Calculated properties

Within r²SCAN and r²SCAN+rVV10, Ag2SiSe3 in Cc (remark: signs depend on the cell's orientation) is found to have a Pockels coefficient (r11) of 5.48 pm/V, a Pockels coefficient (r21) of -2.70 pm/V, a Pockels coefficient (r62) of -2.35 pm/V, a Pockels coefficient (r23) of 1.75 pm/V, a Pockels coefficient (r42) of 1.54 pm/V and a Pockels coefficient (r31) of -1.22 pm/V. Within r²SCAN and r²SCAN+rVV10, Cd3Se2S in Cc (remark: signs depend on the cell's orientation) is found to have a Pockels coefficient (r51) of -2.10 pm/V, a Pockels coefficient (r13) of -2.10 pm/V, a Pockels coefficient (r31) of 0.02 pm/V and a Pockels coefficient (r53) of 0.00 pm/V. Y4C3 in I-43d was studied in r2SCAN (remark: signs depend on the cell's orientation), where its Pockels coefficient (r41) equals -7.27 pm/V. Within r²SCAN and r²SCAN+rVV10, CaAu2F12 in C2 (remark: signs depend on the cell's orientation) is found to have a Pockels coefficient (r63) of -0.22 pm/V and a Pockels coefficient (r41) of 0.17 pm/V. TlZnAsO4 in P21 was studied in r2SCAN (remark: signs depend on the cell's orientation), where its Pockels coefficient (r12) equals 0.34 pm/V and its Pockels coefficient (r63) equals 0.12 pm/V. PNF2 in Cmc21 was studied in r²SCAN and r²SCAN+rVV10 (remark: signs depend on the cell's orientation), where its Pockels coefficient (r23) equals 1.75 pm/V, its Pockels coefficient (r33) equals -1.62 pm/V, its Pockels coefficient (r42) equals 0.87 pm/V, its Pockels coefficient (r13) equals 0.49 pm/V and its Pockels coefficient (r51) equals 0.24 pm/V. Within r2SCAN, Bi(TeO3)F in Pca21 (remark: signs depend on the cell's orientation) is found to have a Pockels coefficient (r13) of -12.2 pm/V, a Pockels coefficient (r23) of 5.94 pm/V, a Pockels coefficient (r33) of 5.40 pm/V, a Pockels coefficient (r51) of -3.19 pm/V and a Pockels coefficient (r42) of -1.50 pm/V. Sn2B2O5 in P1 was studied in r2SCAN (remark: signs depend on the cell's orientation), where its Pockels coefficient (r23) equals -1.86 pm/V, its Pockels coefficient (r11) equals -1.36 pm/V, its Pockels coefficient (r13) equals 0.87 pm/V, its Pockels coefficient (r51) equals -0.56 pm/V, its Pockels coefficient (r32) equals 0.52 pm/V and its Pockels coefficient (r31) equals -0.48 pm/V. CuGaSiSe4 in I-4 was studied in r2SCAN (remark: signs depend on the cell's orientation), where its Pockels coefficient (r41) equals -3.28 pm/V, its Pockels coefficient (r63) equals -2.99 pm/V, its Pockels coefficient (r51) equals -2.08 pm/V and its Pockels coefficient (r13) equals -2.04 pm/V. Within r²SCAN and r²SCAN+rVV10, BaV2F12 in C2 (remark: signs depend on the cell's orientation) is found to have a Pockels coefficient (r22) of -3.57 pm/V, a Pockels coefficient (r12) of 2.05 pm/V, a Pockels coefficient (r61) of 1.66 pm/V, a Pockels coefficient (r52) of 0.91 pm/V, a Pockels coefficient (r41) of 0.69 pm/V and a Pockels coefficient (r63) of 0.26 pm/V. WMo2Se6 in P3m1 was studied in r²SCAN and r²SCAN+rVV10 (remark: signs depend on the cell's orientation), where its Pockels coefficient (r33) equals 0.14 pm/V, its Pockels coefficient (r22) equals 0.13 pm/V, its Pockels coefficient (r51) equals -0.03 pm/V and its Pockels coefficient (r13) equals -0.02 pm/V. Within r2SCAN, berlinite (aluminium phosphate) (remark: signs depend on the cell's orientation) is found to have a Pockels coefficient (r11) of -0.28 pm/V and a Pockels coefficient (r41) of -0.03 pm/V.